First-principles data

crystal & symmetry & functional & volume per atom [Å^3/atom] \\
\hline
Ag12 Sb1 Sn3 & Pmm2, #25 & PBE & 20 \\